Computed values

| Crystal | Space group | Case | Method | Remark | Result |
|---|---|---|---|---|---|
| CaxSr1−xV4O9 (x = 0.75) | #85 | random-alloy phase | r2SCAN+U | - | mixing energy 1.6 meV/atom; interaction parameter 0.119 eV per shared site; net spin moment 0.00 μB/atom; density 3.79 g/cm³; volume above Vegard's law -0.5 % |
| VxIr1−xO2 (x = 0.5) | #136 | random-alloy phase | r2SCAN+U | - | mixing energy 12.7 meV/atom; interaction parameter 0.152 eV per shared site; net spin moment 0.25 μB/atom; density 8.27 g/cm³; volume above Vegard's law 0.4 % |
| In0.875V0.125N | P63mc | random alloy | DFT-r2SCAN | - | mixing energy 62.6 meV/atom; interaction parameter 1.145 eV per shared site; density 6.64 g/cm³; volume above Vegard's law 1.7 % |
| Zr3Ge0.75As0.25 | #86 | random-alloy phase | DFT-r2SCAN | - | mixing energy -2.2 meV/atom; interaction parameter -0.046 eV per shared site; density 6.85 g/cm³; volume above Vegard's law 0.0 % |
| BaAgP1−xSbx (x = 0.767) | #194 | random-alloy phase | r2SCAN+rVV10 | - | mixing energy 13.6 meV/atom; interaction parameter 0.228 eV per shared site; density 6.40 g/cm³; volume above Vegard's law 0.4 % |
| Y2MoTiO7 | #88 | random-alloy phase | r2SCAN+U | - | mixing energy 5.9 meV/atom; interaction parameter 0.130 eV per shared site; net spin moment 0.18 μB/atom; density 5.42 g/cm³; volume above Vegard's law 0.1 % |
| SixCr1−xSe2 (x = 0.75) | #14 | random-alloy phase | r2SCAN+rVV10 | - | mixing energy 10.0 meV/atom; interaction parameter 0.160 eV per shared site; net spin moment 0.17 μB/atom; density 3.96 g/cm³; volume above Vegard's law -0.2 % |
| (BixAu1−x)2Se3 (x = 0.861) | #166 | random-alloy phase | r2SCAN+rVV10 | Its Au was calculated without spin, though such an ion may have a moment. In our three tests the state with spin was the lower, so these values may be a wrong state's | mixing energy 38.1 meV/atom; interaction parameter 0.796 eV per shared site; density 7.57 g/cm³; volume above Vegard's law 3.0 % |
| LaLuxSc1−xO3 (x = 0.125) | #62 | random-alloy phase | DFT-r2SCAN | - | mixing energy 3.5 meV/atom; interaction parameter 0.158 eV per shared site; density 6.11 g/cm³; volume above Vegard's law 0.1 % |
| Cu2HgGe0.867Sn0.133S4 | #121 | random-alloy phase | DFT-r2SCAN | - | mixing energy 1.4 meV/atom; interaction parameter 0.097 eV per shared site; density 5.53 g/cm³; volume above Vegard's law 0.0 % |
| ZnSi(As1−xPx)2 (x = 0.8905) | #122 | random-alloy phase | DFT-r2SCAN | - | mixing energy 2.7 meV/atom; interaction parameter 0.056 eV per shared site; density 3.57 g/cm³; volume above Vegard's law 0.0 % |
| MoxZr1−xS2 (x = 0.65) | #160 | random-alloy phase | r2SCAN+rVV10 | - | mixing energy 81.1 meV/atom; interaction parameter 1.069 eV per shared site; density 4.52 g/cm³; volume above Vegard's law -0.9 % |
| Bi2O1.875S1.125 | #14 | random-alloy phase | DFT-r2SCAN | The cell didn't keep the structure that is given, since its atoms moved up to 2.2 Å from their sites, so its values are those of a distorted form | mixing energy 61.6 meV/atom; interaction parameter 0.438 eV per shared site; density 7.47 g/cm³; volume above Vegard's law 6.2 % |
| Cr1.5Nb0.5B3 | Cmcm | random alloy | DFT-r2SCAN | - | mixing energy 52.8 meV/atom; interaction parameter 0.704 eV per shared site; density 6.04 g/cm³; volume above Vegard's law 1.9 % |
| V0.5Mn0.5B | Cmcm | random alloy | DFT-r2SCAN | - | mixing energy 47.5 meV/atom; interaction parameter 0.380 eV per shared site; net spin moment 0.51 μB/atom; density 6.07 g/cm³; volume above Vegard's law 0.8 % |
| Bi4Sb4Te9 | #166 | random-alloy phase | r2SCAN+rVV10 | - | mixing energy 1.2 meV/atom; interaction parameter 0.010 eV per shared site; density 7.14 g/cm³; volume above Vegard's law 0.2 % |
| Nb0.25Mn0.75Rh | Pm-3m | random alloy | DFT-r2SCAN | - | mixing energy -53.1 meV/atom; interaction parameter -0.567 eV per shared site; net spin moment 0.00 μB/atom; density 9.49 g/cm³; volume above Vegard's law 1.3 % |
| (NbxSb1−x)2O5 (x = 0.75) | #15 | random-alloy phase | DFT-r2SCAN | - | mixing energy -6.9 meV/atom; interaction parameter -0.129 eV per shared site; density 5.57 g/cm³; volume above Vegard's law -0.1 % |
| CdxZn1−xSe (x = 0.886) | #186 | random-alloy phase | r2SCAN+rVV10 | - | mixing energy 4.0 meV/atom; interaction parameter 0.080 eV per shared site; density 5.59 g/cm³; volume above Vegard's law -0.1 % |
| Pt(Se1−xSx)2 (x = 0.257) | #164 | random-alloy phase | r2SCAN+rVV10 | - | mixing energy 5.9 meV/atom; interaction parameter 0.046 eV per shared site; density 8.79 g/cm³; volume above Vegard's law 1.0 % |
| BaxCa1−xMoO4 (x = 0.1) | #88 | random-alloy phase | DFT-r2SCAN | - | mixing energy 9.8 meV/atom; interaction parameter 0.653 eV per shared site; density 4.36 g/cm³; volume above Vegard's law 0.1 % |
| CuBSe₀.₂₁₉S₁.₇₈₁ | I4̄2d | random solid solution | DFT-r2SCAN | - | mixing energy 5.4 meV/atom; interaction parameter 0.111 eV per shared site; density 4.30 g/cm³; volume above Vegard's law 0.0 % |
| Ca2.5Sr2.5Si3 | #140 | random-alloy phase | DFT-r2SCAN | - | mixing energy 15.8 meV/atom; interaction parameter 0.101 eV per shared site; density 2.83 g/cm³; volume above Vegard's law 0.2 % |
| HgSe1−xTex (x = 0.762) | #154 | random-alloy phase | r2SCAN+rVV10 | - | mixing energy 7.2 meV/atom; interaction parameter 0.079 eV per shared site; density 8.82 g/cm³; volume above Vegard's law 0.5 % |
| YDyO3 | #206 | random-alloy phase | DFT-r2SCAN | - | mixing energy 0.1 meV/atom; interaction parameter 0.001 eV per shared site; density 6.67 g/cm³; volume above Vegard's law 0.0 % |
| Y0.5In0.5TaO4 | P2/c | random alloy | DFT-r2SCAN | - | mixing energy 16.8 meV/atom; interaction parameter 0.403 eV per shared site; density 7.74 g/cm³; volume above Vegard's law 1.7 % |
| GaxB1−xP (x = 0.967) | #186 | random-alloy phase | DFT-r2SCAN | - | mixing energy 18.5 meV/atom; interaction parameter 1.150 eV per shared site; density 4.12 g/cm³; volume above Vegard's law 0.0 % |
| Ca2Ge0.375Si0.625O4 | #62 | random-alloy phase | DFT-r2SCAN | - | mixing energy 1.6 meV/atom; interaction parameter 0.047 eV per shared site; density 3.21 g/cm³; volume above Vegard's law 0.0 % |
| SrSi0.75Ge0.25O3 | C2/c | random alloy | DFT-r2SCAN | - | mixing energy 2.5 meV/atom; interaction parameter 0.066 eV per shared site; density 3.83 g/cm³; volume above Vegard's law 0.0 % |
| InxLa1−xTe (x = 0.5) | #225 | random-alloy phase | r2SCAN+rVV10 | - | mixing energy -59.2 meV/atom; interaction parameter -0.474 eV per shared site; density 5.87 g/cm³; volume above Vegard's law 13.7 % |
| Co2Fe0.5Zr0.5Al | #225 | random-alloy phase | DFT-r2SCAN | - | mixing energy 58.8 meV/atom; interaction parameter 0.941 eV per shared site; density 7.20 g/cm³; volume above Vegard's law -0.3 % |
| FexMn1−xPt (x = 0.5) | #123 | random-alloy phase | DFT-r2SCAN | One of its two starts of the spins gave no result, and may have been far lower, so its energies are only upper limits | mixing energy 92.2 meV/atom; interaction parameter 0.737 eV per shared site; density 14.46 g/cm³; volume above Vegard's law 0.6 % |